{"formula": "tetragonal thorium germanate (ThGeO4)", "sg": "I41/a, tetragonal", "xc": "r2SCAN meta-GGA", "stiffness matrix element C16 [GPa]": 27.2}
{"formula": "monoclinic VInF3", "sg": "C2/m, monoclinic", "xc": "r2SCAN+U+rVV10", "stiffness matrix element C11 [GPa]": 31.4, "stiffness matrix element C12 [GPa]": 11.2, "stiffness matrix element C13 [GPa]": 7.8, "stiffness matrix element C22 [GPa]": 134, "stiffness matrix element C23 [GPa]": 19.2, "stiffness matrix element C33 [GPa]": 25.6}
{"formula": "triclinic Mg2CuTeO6", "sg": "P1, triclinic", "xc": "r2SCAN meta-GGA", "stiffness matrix element C44 [GPa]": 49.7, "stiffness matrix element C55 [GPa]": 65.6, "stiffness matrix element C66 [GPa]": 81.7, "stiffness matrix element C14 [GPa]": 3.0, "stiffness matrix element C15 [GPa]": -3.9, "stiffness matrix element C16 [GPa]": 18.8}
{"formula": "ludwigite-type MgFe2O5B", "xc": "r2SCAN+U", "stiffness matrix element C44 [GPa]": 42.5, "stiffness matrix element C55 [GPa]": 60.2, "stiffness matrix element C66 [GPa]": 105}
{"formula": "orthorhombic Al5Co6W", "sg": "Cmmm, orthorhombic", "xc": "r2SCAN meta-GGA", "stiffness matrix element C11 [GPa]": 369, "stiffness matrix element C12 [GPa]": 64.2, "stiffness matrix element C13 [GPa]": 141, "stiffness matrix element C22 [GPa]": 366, "stiffness matrix element C23 [GPa]": 137, "stiffness matrix element C33 [GPa]": 287}
{"formula": "monoclinic WV3Se8", "sg": "Cm, monoclinic", "xc": "r2SCAN+rVV10", "stiffness matrix element C46 [GPa]": -9.4}
{"formula": "SnSe", "sg": "P21/m", "xc": "r2SCAN+rVV10", "stiffness matrix element C11 [GPa]": 33.7, "stiffness matrix element C12 [GPa]": 33.2, "stiffness matrix element C13 [GPa]": 18.5, "stiffness matrix element C22 [GPa]": 77.1, "stiffness matrix element C23 [GPa]": 8.2, "stiffness matrix element C33 [GPa]": 61.1}
{"formula": "orthorhombic InNb12Sb3", "sg": "Pmmm, orthorhombic", "xc": "r2SCAN meta-GGA", "stiffness matrix element C11 [GPa]": 291, "stiffness matrix element C12 [GPa]": 121, "stiffness matrix element C13 [GPa]": 112, "stiffness matrix element C22 [GPa]": 290, "stiffness matrix element C23 [GPa]": 117, "stiffness matrix element C33 [GPa]": 291}
{"formula": "La2Ag4Zn3", "sg": "Fmmm", "xc": "r2SCAN meta-GGA", "remark": "elastically unstable", "stiffness matrix element C11 [GPa]": 122, "stiffness matrix element C12 [GPa]": 57.1, "stiffness matrix element C13 [GPa]": 50.4, "stiffness matrix element C22 [GPa]": 116, "stiffness matrix element C23 [GPa]": 55.1, "stiffness matrix element C33 [GPa]": 105}
{"formula": "Ta3Nb4W2", "sg": "C2/m", "xc": "r2SCAN meta-GGA", "stiffness matrix element C11 [GPa]": 274, "stiffness matrix element C12 [GPa]": 166, "stiffness matrix element C13 [GPa]": 182, "stiffness matrix element C22 [GPa]": 301, "stiffness matrix element C23 [GPa]": 161, "stiffness matrix element C33 [GPa]": 287}
{"formula": "monoclinic Hf7P4", "sg": "C2/m, monoclinic", "xc": "r2SCAN meta-GGA", "stiffness matrix element C44 [GPa]": 119, "stiffness matrix element C55 [GPa]": 91.5, "stiffness matrix element C66 [GPa]": 112, "stiffness matrix element C15 [GPa]": -6.0, "stiffness matrix element C25 [GPa]": 6.9, "stiffness matrix element C35 [GPa]": -1.5}
{"formula": "rhombohedral Co7Mn2Y3", "sg": "R-3m, rhombohedral", "xc": "r2SCAN meta-GGA", "stiffness matrix element C11 [GPa]": 167, "stiffness matrix element C12 [GPa]": 97.1, "stiffness matrix element C13 [GPa]": 81.2, "stiffness matrix element C33 [GPa]": 214, "stiffness matrix element C44 [GPa]": 37.6, "stiffness matrix element C14 [GPa]": 17.0}
{"formula": "monoclinic ZnSrF4", "sg": "P21/c, monoclinic", "xc": "r2SCAN meta-GGA", "stiffness matrix element C46 [GPa]": -15.2}
{"formula": "monoclinic Mn3K2S4", "sg": "P2/c, monoclinic", "xc": "r2SCAN meta-GGA", "stiffness matrix element C11 [GPa]": 49.6, "stiffness matrix element C12 [GPa]": 13.1, "stiffness matrix element C13 [GPa]": 20.2, "stiffness matrix element C22 [GPa]": 55.5, "stiffness matrix element C23 [GPa]": 21.7, "stiffness matrix element C33 [GPa]": 51.0}
{"formula": "tetragonal Cr5V4Nb", "sg": "P4/mmm, tetragonal", "xc": "r2SCAN meta-GGA", "stiffness matrix element C11 [GPa]": 275, "stiffness matrix element C12 [GPa]": 66.6, "stiffness matrix element C13 [GPa]": 77.3, "stiffness matrix element C33 [GPa]": 268, "stiffness matrix element C44 [GPa]": 41.8, "stiffness matrix element C66 [GPa]": 45.9}
{"formula": "tetragonal ScAg5F8", "sg": "I-4, tetragonal", "xc": "r2SCAN meta-GGA", "stiffness matrix element C16 [GPa]": -3.5}
{"formula": "orthorhombic GaCoNd", "sg": "Pnma, orthorhombic", "xc": "r2SCAN meta-GGA", "stiffness matrix element C44 [GPa]": 46.7, "stiffness matrix element C55 [GPa]": 47.0, "stiffness matrix element C66 [GPa]": 46.2}
{"formula": "tetragonal PdLa2O5", "sg": "I4/m, tetragonal", "xc": "r2SCAN meta-GGA", "stiffness matrix element C11 [GPa]": 243, "stiffness matrix element C12 [GPa]": 103, "stiffness matrix element C13 [GPa]": 79.9, "stiffness matrix element C33 [GPa]": 168, "stiffness matrix element C44 [GPa]": 42.3, "stiffness matrix element C66 [GPa]": 61.0}
{"formula": "pyroxmangite (manganese metasilicate)", "xc": "r2SCAN+U", "stiffness matrix element C24 [GPa]": 7.2, "stiffness matrix element C25 [GPa]": -4.9, "stiffness matrix element C26 [GPa]": 3.8, "stiffness matrix element C34 [GPa]": 18.7, "stiffness matrix element C35 [GPa]": 12.4, "stiffness matrix element C36 [GPa]": 1.2}
{"formula": "alpha-zinc borate phosphate", "xc": "r2SCAN meta-GGA", "stiffness matrix element C44 [GPa]": 29.7, "stiffness matrix element C55 [GPa]": 47.9, "stiffness matrix element C66 [GPa]": 25.5, "stiffness matrix element C15 [GPa]": 9.8, "stiffness matrix element C25 [GPa]": 7.6, "stiffness matrix element C35 [GPa]": -14.6}
{"formula": "rhombohedral PuH2Cl", "sg": "R-3m, rhombohedral", "xc": "r2SCAN+rVV10", "stiffness matrix element C11 [GPa]": 131, "stiffness matrix element C12 [GPa]": 30.2, "stiffness matrix element C13 [GPa]": 9.7, "stiffness matrix element C33 [GPa]": 42.2, "stiffness matrix element C44 [GPa]": 10.9, "stiffness matrix element C14 [GPa]": -3.0}
{"formula": "Sc8GeSe4S3", "sg": "R-3m", "xc": "r2SCAN meta-GGA", "stiffness matrix element C11 [GPa]": 162, "stiffness matrix element C12 [GPa]": 49.9, "stiffness matrix element C13 [GPa]": 62.0, "stiffness matrix element C33 [GPa]": 151, "stiffness matrix element C44 [GPa]": 72.7, "stiffness matrix element C14 [GPa]": -23.1}
{"formula": "BaPdS2", "sg": "Cmcm", "xc": "r2SCAN+rVV10", "stiffness matrix element C11 [GPa]": 87.9, "stiffness matrix element C12 [GPa]": 34.2, "stiffness matrix element C13 [GPa]": 24.0, "stiffness matrix element C22 [GPa]": 94.2, "stiffness matrix element C23 [GPa]": 27.1, "stiffness matrix element C33 [GPa]": 87.2}
{"formula": "monoclinic Ni2Zr6N", "sg": "C2/m, monoclinic", "xc": "r2SCAN meta-GGA", "stiffness matrix element C44 [GPa]": 57.2, "stiffness matrix element C55 [GPa]": 46.1, "stiffness matrix element C66 [GPa]": 58.5, "stiffness matrix element C15 [GPa]": 9.5, "stiffness matrix element C25 [GPa]": 10.9, "stiffness matrix element C35 [GPa]": -1.0}
{"formula": "rhombohedral Sb2Te2Se", "sg": "R3m, rhombohedral", "xc": "r2SCAN+rVV10", "stiffness matrix element C11 [GPa]": 79.9, "stiffness matrix element C12 [GPa]": 24.3, "stiffness matrix element C13 [GPa]": 20.0, "stiffness matrix element C33 [GPa]": 35.7, "stiffness matrix element C44 [GPa]": 21.9, "stiffness matrix element C14 [GPa]": -10.9}
{"formula": "tetragonal Ga5CuMg", "sg": "P4/mmm, tetragonal", "xc": "r2SCAN meta-GGA", "stiffness matrix element C11 [GPa]": 101, "stiffness matrix element C12 [GPa]": 42.4, "stiffness matrix element C13 [GPa]": 62.0, "stiffness matrix element C33 [GPa]": 86.3, "stiffness matrix element C44 [GPa]": 4.0, "stiffness matrix element C66 [GPa]": 8.8}
{"formula": "rhombohedral Zn7Mg6", "sg": "R-3m, rhombohedral", "xc": "r2SCAN meta-GGA", "stiffness matrix element C11 [GPa]": 121, "stiffness matrix element C12 [GPa]": 44.4, "stiffness matrix element C13 [GPa]": 38.1, "stiffness matrix element C33 [GPa]": 92.2, "stiffness matrix element C44 [GPa]": 27.2, "stiffness matrix element C14 [GPa]": 2.9}
{"formula": "rhombohedral InAu3Sc4", "sg": "R-3m, rhombohedral", "xc": "r2SCAN meta-GGA", "stiffness matrix element C11 [GPa]": 159, "stiffness matrix element C12 [GPa]": 86.9, "stiffness matrix element C13 [GPa]": 66.3, "stiffness matrix element C33 [GPa]": 171, "stiffness matrix element C44 [GPa]": 29.5, "stiffness matrix element C14 [GPa]": -8.8}
{"formula": "monoclinic ZrCa3Si2O9", "sg": "P21/c, monoclinic", "xc": "r2SCAN meta-GGA", "stiffness matrix element C44 [GPa]": 60.3, "stiffness matrix element C55 [GPa]": 60.1, "stiffness matrix element C66 [GPa]": 59.1, "stiffness matrix element C15 [GPa]": 18.4, "stiffness matrix element C25 [GPa]": -8.7, "stiffness matrix element C35 [GPa]": 4.1}
{"formula": "monoclinic AlCr2V6", "sg": "C2/m, monoclinic", "xc": "r2SCAN meta-GGA", "stiffness matrix element C46 [GPa]": 13.3}
{"formula": "Nb4Co5Bi5", "sg": "I-4", "xc": "r2SCAN meta-GGA", "stiffness matrix element C16 [GPa]": 5.8}
{"formula": "Mn2WSe4", "sg": "P1", "xc": "r2SCAN meta-GGA", "stiffness matrix element C44 [GPa]": 14.3, "stiffness matrix element C55 [GPa]": 13.6, "stiffness matrix element C66 [GPa]": 14.9, "stiffness matrix element C14 [GPa]": 3.0, "stiffness matrix element C15 [GPa]": -2.1, "stiffness matrix element C16 [GPa]": -0.7}